Simulation summary

a pair of neutral Hf and Hg atoms in vacuum (lowest electronic state found, positive if the Hg end is positive) was studied in scalar-relativistic r²SCAN, where its dipole at 1.6 Å internuclear separation equals -3.63 D, its dipole at 1.8 Å internuclear separation equals -3.20 D, its dipole at 2 Å internuclear separation equals -2.53 D, its dipole at 2.2 Å internuclear separation equals -0.59 D, its dipole at 2.4 Å internuclear separation equals -0.38 D and its dipole at 2.6 Å internuclear separation equals -0.28 D.
Within ωB97X-D3(BJ), gaseous IrH(C2H4)CpBr is found to have a dipole moment μ of 5.75 D.
Within rev-vdW-DF2, gaseous Mn(hfac)2(C3H6O)2 (C3H6O has SMILES CC(C)=O) (from the crystal with space group Cc, an ordered model of a disordered crystal) is found to have a dipole moment μ of 0.89 D and a ⟨Mn–O⟩ of 2.139 Å.
Within ωB97X-D3(BJ), gaseous triplet CuH(SiHCl2)(acac) (acac: acetylacetonate) (remark: a species has a lower, rearranged form; a species is a high-lying triplet, not what would really form) is found to have a dipole moment μ of 4.07 D.
gaseous BBrI2 was studied in ωB97X-D3(BJ), where its dipole moment μ equals 0.14 D.
Within ωB97X-D3(BJ), gaseous Ru(C2H5)(NH2)(CO)2 is found to have a dipole moment μ of 3.12 D.
gaseous Rh(MeCp)Cl2 was studied in ωB97X-D3(BJ), where its dipole moment μ equals 8.83 D.
Within ωB97M-V without VV10//ωB97X-D3(BJ), gaseous SiF3(hmds) (name: (bis(trimethylsilyl)amino)trifluorosilane) is found to have a μ of 3.01 D.
Within ωB97X-D3(BJ), gaseous GeH3NHC(CH3)3 is found to have a dipole moment μ of 0.96 D.
Within ωB97X-D3(BJ), gaseous Ta(N(CH3)2)4(NH2NH) is found to have a dipole moment μ of 2.04 D.
Within rev-vdW-DF2, gaseous V(C10H21O)3O (C10H21O has SMILES CC(C)(C)C(C)([O-])C(C)(C)C) (from the crystal with space group C2/c, 4 formula units per primitive cell, an ordered model of a disordered crystal) is found to have a dipole moment μ of 0.99 D and a ⟨V–O⟩ of 1.732 Å.
gaseous MoH4 was studied in ωB97X-D3(BJ), where its dipole moment μ equals 0.00 D.